DFT results

KFeCl<sub>4</sub> (#52) / r2SCAN+U+rVV10 / largest local moment 3.91 μB / net magnetization 0.00 T / energy of the lowest non-ferromagnetic order relative to the ferromagnetic state -4 meV per magnetic atom
FeZr11Sn4O32 (P1) / DFT (r2SCAN) (remark: the magnetic order is undecided) / largest local moment 3.11 μB / net magnetization 0.08 T / energy of the lowest non-ferromagnetic order relative to the ferromagnetic state 0.0 meV per magnetic atom
LuNbGe (#129) / r2SCAN+rVV10 (remark: the magnetic order is undecided) / largest local moment 0.18 μB / net magnetization 0.13 T / spin polarization ratio at the Fermi energy (absolute value) 28 % / energy of the lowest non-ferromagnetic order relative to the ferromagnetic state 2 meV per magnetic atom
trirutile-type LiV<sub>2</sub>F<sub>6</sub> / DFT (r2SCAN) / largest local moment 1.91 μB / net magnetization 0.58 T / spin polarization ratio at the Fermi energy (absolute value) 100 % / energy of the lowest non-ferromagnetic order relative to the ferromagnetic state 14 meV per magnetic atom
Pb<sub>7</sub>BiZr<sub>8</sub>O<sub>24</sub> (#1) / B3LYP (remark: the magnetic order is undecided) / largest local moment 0.13 μB / net magnetization 0.02 T
Sr<sub>16</sub>Cr<sub>7</sub>RhSb<sub>8</sub>O<sub>48</sub> (#87) / r2SCAN+U / largest local moment 2.43 μB / net magnetization 0.04 T / energy of the lowest non-ferromagnetic order relative to the ferromagnetic state -2 meV per magnetic atom
Ni<sub>5</sub>Rh<sub>4</sub> (#139) / DFT (r2SCAN) / largest local moment 1.04 μB / net magnetization 0.87 T / spin polarization ratio at the Fermi energy (absolute value) 38 % / energy of the lowest non-ferromagnetic order relative to the ferromagnetic state 50 meV per magnetic atom
Zn<sub>2</sub>FeV<sub>3</sub>O<sub>11</sub> (#2) / r2SCAN+U / largest local moment 3.92 μB / net magnetization 0.00 T / energy of the lowest non-ferromagnetic order relative to the ferromagnetic state -11 meV per magnetic atom